DFT results

formula & space group & case & functional & remark & surface energy [J m-2] \\
\hline
YSeO$_3$F & P2$_1$/c, no. 14 & (001) facet, 3.5 Å thin film & hybrid DFT (HSE06) & - & 0.31 \\
intermetallic ZrNiAuAl & P$\bar{3}$m1, no. 164 & (10$\bar{1}$0) facet, 11.0 Å thin film & HISS+SOC & doubtful: it includes the strain energy of another functional's geometry & 2.31 \\
KBrF6 & R-3m & (11-20) surface, 3.8 Å film & DFT (r2SCAN) & - & 0.11 \\
Pb$_2$SSe & I4$_1$/amd, no. 141 & (110) facet, 8.5 Å thin film & hybrid DFT (HSE06) & - & 0.23 \\